{"formula": "SnPt2S2Te3Se", "case": "atomically thin sheet", "xc": "r2SCAN+rVV10", "remark": "doubtful", "hole mass (harmonic mean over directions) [m_e]": 0.831}